Calculated properties

Formula  Symmetry  Functional  Heat of formation [eV per atom]  experiment
ErCoB2  Pnma  DFT (r2SCAN)  -0.6  -
Rb2Zn3Te4  Ibam  DFT (r2SCAN)  -0.8  -
Ga4O10Pb2Si  Fdd2, no. 43  DFT (r2SCAN)  -2.0  -
HfV3O8  Pca21  r2SCAN+U  -2.8  -
BeB2C2  Pbcn  DFT (r2SCAN)  0.0  -
Bi3Na  Pm-3m, no. 221  r2SCAN+rVV10  -0.1  -
N2Nb2O6TiZr  P-1, no. 2  DFT (r2SCAN)  -2.7  -
YAl3(BO3)3(OH)3  R3  r2SCAN+rVV10  -2.7  -
Co4Fe3Mn  Im-3m, no. 229  DFT (r2SCAN)  -0.2  -
Al4As3Sb  Pmn2_1, no. 31  r2SCAN+rVV10  -0.5  -
LaNi2Si2  I4/mmm, no. 139  DFT (r2SCAN)  -0.8  -
As7Cd4CeLiSr4  R3m, no. 160  DFT (r2SCAN)  -1.0  -
BiNiO21Pb6Si6Tl  P-1, no. 2  DFT (r2SCAN)  -2.1  -
GaSTeTl  Fmmm, no. 69  DFT (r2SCAN)  -0.6  -
PbSn9O20  P2/m  r2SCAN+rVV10  -1.9  -
InSe3Tl3  P-1, no. 2  r2SCAN+rVV10  -0.5  -
Bi3O2Sr7  I4/mmm, no. 139  r2SCAN+rVV10  -1.7  -
Ge9Pd25  P-3, no. 147  DFT (r2SCAN)  -0.4  -
BeO8P2Sn  C2, no. 5  DFT (r2SCAN)  -2.3  -
Rh2O3  Pbcn  DFT (r2SCAN)  -0.9  Rh2O3 (phase not stated): formation enthalpy = -383 kJ/mol (298 K)
Zr2MoN2  I4/mmm  DFT-PBEsol  -1.5  -
Ba7O12Ru2  P2_12_12, no. 18  DFT (r2SCAN)  -2.4  -
Si2Te3  P6_122, no. 178  hybrid DFT (HSE06)  -0.1  Si2Te3 (P-31c): formation enthalpy = -18.6 kcal/mol (298 K)
Er4F21INa3O3Rb7  R3m, no. 160  r2SCAN+rVV10  -3.4  -
La7Ni4S8Se8Sr  Cm, no. 8  DFT (r2SCAN)  -1.8  -
K8Al2O7  Pa-3  DFT (r2SCAN)  -1.9  -
AlGaGeN4Zn  I-4, no. 82  hybrid DFT (HSE06)  -0.6  -
La2Se4Sr  I-42d, no. 122  hybrid DFT (HSE06)  -2.3  -
CoKMn2O6  C2/m, no. 12  r2SCAN+U  -1.8  -
Ni4(AsO4)(PO4)F2  P21/c  r2SCAN+U  -1.8  -
O6WY2  P2_12_12_1, no. 19  DFT (r2SCAN)  -3.3  O6WY2 (P2/c): formation enthalpy = -2929 kJ/mol, or -3.373 eV/atom
AcAs  Fm-3m, no. 225  r2SCANh  -1.8  -